Re2CoZn [P4mm]; PET-OMat-S (machine-learned potential); E_f: 0.15 eV/atom
CaAg2Au3 [R3m]; TPSS (remark: doubtful: it includes the strain energy of another functional's geometry); E_f: -0.33 eV/atom
RbKS [P4/nmm]; SevenNet-0+D3(BJ) (machine-learned potential); E_f: -1.15 eV/atom
NaTlS2 [P-6m2]; PET-OMAD-S (machine-learned potential); E_f: -0.50 eV/atom
Nb2Si [I4/mcm]; r2SCAN+SOC; E_f: -0.64 eV/atom
Ta2W2Mo [I4mm]; r2SCAN+SOC (remark: doubtful: it includes the strain energy of another functional's geometry); E_f: -0.13 eV/atom
ScGaTe3 [Cmc21]; rVV10; E_f: -0.73 eV/atom
WRu3 [I4/mmm]; MACE-MPA-0 (machine-learned potential); E_f: 0.02 eV/atom